- CaHfGeO5 in C2/c, +1% biaxial strain in the (001) plane: DFT-r2SCAN length of lattice vector a 6.897 Å, lattice parameter b 9.195 Å, lattice constant c 7.424 Å, mass per unit volume 5.736 g/cm³, avg. NN distance rNN 1.882 Å, minimum first-shell coordination distance d_min of Ca 2.244 Å
- MgZnO2 in C2/m, under uniaxial strain of -1% in the [010] direction: DFT-r2SCAN length of lattice vector a 9.961 Å, lattice parameter b 2.968 Å, lattice constant c 5.198 Å, mass per unit volume 5.338 g/cm³, avg. NN distance rNN 2.102 Å, minimum first-shell coordination distance d_min of Mg 2.090 Å
- cubic GaN, at 3 gigapascals: DFT-r2SCAN length of lattice vector a 4.484 Å, mass per unit volume 6.168 g/cm³, avg. NN distance rNN 1.942 Å, minimum first-shell coordination distance d_min of N 1.942 Å, distance from nitrogen to the furthest atom in its first coordination sphere 1.942 Å, volumetric change -1.474 % [lab value: GaN (cubic, F-43m) at ambient pressure: a = 4.51 Å; GaN (zincblende, F-43m) at ambient pressure: density = 6.095 g/cm³]
- Ti4RuAg in P4/mmm: DFT-r2SCAN length of lattice vector a 3.027 Å, lattice constant c 10.61 Å, mass per unit volume 6.839 g/cm³, avg. NN distance rNN 2.736 Å
- Fe2Co3Ge in P-3m1, under uniaxial strain of -3% in the [0001] direction: DFT-r2SCAN length of lattice vector a 4.054 Å, lattice constant c 4.803 Å, mass per unit volume 8.773 g/cm³, avg. NN distance rNN 2.391 Å, minimum first-shell coordination distance d_min of Fe 2.385 Å, distance from iron to the furthest atom in its first coordination sphere 2.850 Å
- GaAl2N3 in Imm2, at 12 GPa: DFT-r2SCAN length of lattice vector a 3.068 Å, lattice parameter b 9.201 Å, lattice constant c 4.333 Å, mass per unit volume 4.499 g/cm³, avg. NN distance rNN 1.864 Å, minimum first-shell coordination distance d_min of N 1.852 Å
- Ag3Cu in I4/mmm: DFT-r2SCAN length of lattice vector a 3.987 Å, lattice constant c 7.997 Å, mass per unit volume 10.12 g/cm³, avg. NN distance rNN 2.819 Å
- VPd in Pmma: DFT-PBEsol length of lattice vector a 4.322 Å, lattice parameter b 2.652 Å, lattice constant c 4.760 Å, mass per unit volume 9.577 g/cm³, avg. NN distance rNN 2.643 Å